{"compound": "N3SO2F", "space_group": "Cc", "method": "r2SCAN+rVV10", "hole mass (at 8° from a) [m_e]": 4.1, "hole mass (at 8° from the normal to the ab plane) [m_e]": 31}
{"compound": "Fe5V14O32", "space_group": "P1", "method": "r2SCAN+U", "magnetic moment [μB/atom]": 0.19}
{"compound": "Sr2Ir3PdSb4", "space_group": "P-4m2", "method": "r2SCAN", "absorption of a small sphere in water (400 to 700 nm) [μm²/μm³]": 27, "absorption of a small sphere in water (700 to 1350 nm) [μm²/μm³]": 6.7}
{"compound": "Ruddlesden-Popper Sr2HfO4", "space_group": "I4/mmm", "method": "r2SCAN", "distance to the next valence band [eV]": 0.10}
{"compound": "C35H33NO4S", "space_group": "P1", "method": "r2SCAN+rVV10 shifted to the HSE06 gap", "refractive index at long wavelengths": 1.74, "electronic permittivity": 3.03, "refractive index at 589 nm": 1.78, "birefringence at long wavelengths": 0.130, "birefringence at 589 nm": 0.145, "Abbe number": 25}
{"compound": "PdMg4Y5", "space_group": "P4/mmm", "method": "r2SCAN", "electrons per atom (filled shells, Y 4d)": 2.4, "band centre from the Fermi level (filled shells, Y 4d) [eV]": -1.28, "electrons per atom (filled shells, Pd 4d)": 9.3, "band centre from the Fermi level (filled shells, Pd 4d) [eV]": -3.26}
{"compound": "Sc2O2Se", "space_group": "Fddd", "method": "r2SCAN", "mean Bader basin volume (Sc) [Å³]": 9.3, "mean Bader basin volume (O) [Å³]": 12.6, "mean Bader basin volume (Se) [Å³]": 28.8}
{"compound": "Tl2U3O14Te2", "space_group": "P-1", "method": "r2SCAN", "electron density of states mass [m_e]": 23, "effective density of conduction states at 300 K [per cm³]": 2.7e+21, "distance to the next conduction band [eV]": 0.00, "hole mass [m_e]": 9.0, "hole density of states mass [m_e]": 8.5, "effective density of valence states at 300 K [per cm³]": 6.2e+20}